First-principles data

With r2SCAN+rVV10, we obtain for the etch step (*C)3Si• + HCl(g) → (*C)3SiCl + H(g) (the dangling bond taking Cl from HCl) on 4H-SiC(0001) with a single hydrogen atom chemisorbed on each first-layer Si atom (0.98 nm² cell) (remark: on the hexagonally stacked one of this polytype's two terraces) a Si-Cl distance at the transition state (a bond that the reaction forms) of 2.39 Å, a chlorine–hydrogen separation in the transition state for the bond that breaks of 1.50 Å and a lower bound on the imaginary frequency of the transition state of 258 cm-1.

Calculations on the etch step (*O)3SiF + HCl(g) → (*O)2SiClF + *OH (HCl breaking the Si-O back bond) on amorphous SiO2 with 4.1 F per nm² (at the Si that starts bonded to F at 1.56, O at 1.61, O at 1.62 and O at 1.64 Å, whose 1.64 Å bond breaks, 1.45 nm² cell) with r2SCAN+rVV10 (remark: one patch of a glass that a learned potential made; one site of one small amorphous model; the surface is metastable, as it has a lower form) yield a Si-Cl distance at the transition state (a bond that the reaction forms) of 2.44 Å, a O-H distance at the transition state (a bond that the reaction forms) of 1.07 Å, a chlorine–hydrogen separation in the transition state for the bond that breaks of 1.72 Å and a silicon–oxygen separation in the transition state for the bond that breaks of 1.82 Å.